Computed values

MACE-MPA-0 (machine-learned potential) predicts that MgCdSn2O6 (Pmn2_1) (+1.5% biaxial strain in the (001) plane) has an energy relative to the unstrained cell of 4.462 meV/atom and a mean in-plane stress, positive in tension of 3.880 GPa.

DFT (PBE) predicts that InAlO3 (R3c) (+2% biaxial strain in the (0001) plane, other dimensions held) has an energy relative to the unstrained cell of 11.79 meV/atom and a mean in-plane stress, positive in tension of 8.998 GPa.

PBE+D3(BJ) predicts that Cu2O (Pn-3m) (+3% biaxial strain in the (111) plane, other dimensions held) (remark: doubtful: it includes the strain energy of another functional's geometry) has an energy relative to the unstrained cell of 22.08 meV/atom.

DFT (PBEsol) predicts that YAlO3 (R-3c) (-3.6% uniaxial strain along [0001]) has an energy relative to the unstrained cell of 14.89 meV/atom and a uniaxial stress, positive in tension of -13.19 GPa.

PET-OMat-S+D3(BJ) (machine-learned potential) predicts that tetragonal PbTiO3 (P4mm) (-1.5% uniaxial strain along [110]) (remark: doubtful: it relaxed to a cell whose proportions differ from the given one's by over 8%) has an energy relative to the unstrained cell of 1.448 meV/atom and a uniaxial stress, positive in tension of -2.094 GPa.

DFT (PBE) gives Li2O (Fm-3m) (+1.2% biaxial strain in the (110) plane) (remark: doubtful: it includes the strain energy of another functional's geometry) an energy relative to the unstrained cell of -0.475 meV/atom.

DFT-LDA predicts that Pb2SnS2Se (Imm2) (-1.5% biaxial strain in the (001) plane) has an energy relative to the unstrained cell of 4.267 meV/atom and a mean in-plane stress, positive in tension of -1.888 GPa.

rSCAN gives HfFeSe (F-43m) (+2.4% uniaxial strain along [111]) (remark: doubtful: it includes the strain energy of another functional's geometry) an energy relative to the unstrained cell of 2.142 meV/atom.

MACE-MPA-0 (machine-learned potential) gives GeSi11 (Cm) (-0.8% biaxial strain in the (001) plane) an energy relative to the unstrained cell of 1.340 meV/atom and a mean in-plane stress, positive in tension of -1.298 GPa.

DFT (PBE) gives LaInO3 (R-3c) (+1% uniaxial strain along [0001]) an energy relative to the unstrained cell of 0.676 meV/atom and a uniaxial stress, positive in tension of 1.453 GPa.

MACE-MPA-0 (machine-learned potential) predicts that HgB2TiO6 (R-3) (+0.75% biaxial strain in the (0001) plane) has an energy relative to the unstrained cell of 1.040 meV/atom and a mean in-plane stress, positive in tension of 2.040 GPa.

SevenNet-l3i5 (machine-learned potential) gives ε-Hf3N2 (+2% biaxial strain in the (0001) plane, other dimensions held) an energy relative to the unstrained cell of 17.10 meV/atom and a mean in-plane stress, positive in tension of 9.338 GPa.

MACE-MPA-0 (machine-learned potential) predicts that WMoIrPt (Pmm2) (-2% uniaxial strain along [001]) has an energy relative to the unstrained cell of 9.486 meV/atom and a uniaxial stress, positive in tension of -10.22 GPa.

PET-OMat-S (machine-learned potential) predicts that In3GaN4 (P3m1) (+1% biaxial strain in the (0001) plane) has an energy relative to the unstrained cell of 2.288 meV/atom and a mean in-plane stress, positive in tension of 2.425 GPa.

CHGNet 0.3.0 (machine-learned potential) predicts that Ca2NI (R-3m) (-1% uniaxial strain along [11-20]) has an energy relative to the unstrained cell of 0.556 meV/atom and a uniaxial stress, positive in tension of -0.742 GPa.

Stillinger-Weber (force field) gives CdZn3S4 (P3m1) (+1.5% biaxial strain in the (0001) plane) an energy relative to the unstrained cell of 4.227 meV/atom and a mean in-plane stress, positive in tension of 2.184 GPa.